formula & symmetry & functional & volume [Å^3/atom] \\
\hline
MgZnSe2 & I-42d & LDA & 23.4 \\